Computed values

LAK on r2SCAN geometries run on low-density a-InGaZnO4 model with ρ = 5.24 g·cm⁻³, O atom (bonded to 1 In, 1 Ga and 1 Zn; to 1 In, 1 Ga and 2 Zn without the defect; 3.37 Å from the defect) at interstitial H (charge -1; as a hydroxyl; nearest metals Ga at 2.5 Å, In at 2.6 Å, In at 2.9 Å, Ga at 2.9 Å and In at 3.0 Å) (remark: such values missed their lab check; a learned potential made the glass; metals trap two of the electrons, and in HSE06 such forms are almost never as stable as charge +1; includes a lasting rearrangement of the glass) finished: nuclear quadrupole coupling constant C_Q of ¹⁷O = 3.65 MHz